First-principles data

compound & space group & system & theory & remark & result \\
\hline
Ge & - & S-F pair (S_{Ge}–Fᵢ), lowest formation energy configuration for each q & DD-r²SCAN & - & lowest eigenvalue of the elastic dipole tensor in charge state +1, with the Fermi level at the VBM (positive for lattice expansion) 4.5 eV; intermediate principal double-force moment of the defect (elastic dipole, positive = expansive), charge +1, Fermi level at the top of the valence band 4.5 eV; P_max(q = +1, E_F = E_VBM), largest eigenvalue of the elastic dipole tensor (positive = expansion) 8.7 eV \\
Ge(110) surface with Cl termination & - & neutral Al atom on Ge's site, 1.36 nm² surface cell & r²SCAN+rVV10 & includes a rearrangement of the surface; includes the strain of a crowded layer & mean Al–host bond length at a top-layer site stripped of its Cl 2.50 Å \\
BPSG (Si₂₈B₆P₄O₇₅ model, Si:B:P = 14:3:2) & - & reaction B-O + HBr → B-Br + H-O of one molecule with one B-O bond, one 1.35 Å bond screened for low product energy, nearest neighbours 3 O for the attacked B and 1 B plus 1 Si for the leaving O, whose bond angle is 134° & r²SCAN+rVV10 & this method missed its lab check on reaction energies; the glass is a bond-switching model; the attacked bond doesn't fully break & reaction free energy (25 °C, 1 bar of each gas) 0.22 eV; reaction free energy (400 °C, 1 bar of each gas) 0.85 eV; reaction free energy (900 °C, 1 bar of each gas) 1.65 eV \\
alpha-quartz SiO2 & P3221 & Ge on Si's site next to interstitial Na, net spin 0 μB at charge +1 and 1 μB at charge 0, in a metastable form at charge +1 & HISS & one charge is never the lowest (negative U); from an extrapolated curve; such values missed their lab check & relaxation energy in charge state 0, from the equilibrium geometry of charge state +1 3.59 eV \\
initially unpassivated 4H-SiC(112̄0) with 22.4 nm⁻² adsorbed O & - & 1.07 nm² surface cell & r²SCAN+rVV10 & a lower structure may exist; a rebuilt layer, which a real surface needn't reach; from a provisional projection & initial mean ICOHP of intact Si–C backbonds, surface Si later bonded to 1 added O -7.04 eV; back-bond strength as mean ICOHP after modification, intact Si–C bonds of surface Si bonded to 1 added O -7.14 eV \\
sodium adatom on rhodium (110) & - & - & transition-state theory on PBEsol & the same calculation in r2SCAN+rVV10 missed its lab check on barriers & adatom hop rate per path along the easy diffusion direction at 25 °C 3.3e+10 s⁻¹; adatom hop rate per path along the easy diffusion direction at 100 °C 7.4e+10 s⁻¹ \\
amorphous In-Ga oxide (In:Ga = 1:2) & - & O atom (bonded to 1 In and 2 Ga at 1.90 to 2.18 Å), defect-free, quenched sample 7 & r²SCAN with semicore states & such values missed their lab check; a learned potential made the glass & NQCC C_Q for ¹⁷O -3.66 MHz \\
gas-phase transition structure for abstraction by Br from Ga(CH₃)₃, forming Ga(CH₂)(CH₃)₂ and HBr & - & doublet-state reaction & ωB97X-D3(BJ) & - & distance between the C and H atoms of the bond being broken 2.48 Å; Mayer bond order for the C-H bond being cleaved 0.04; forming Br–H bond length 1.43 Å; Mayer bond order (MBO) of the Br–H bond being formed 0.94 \\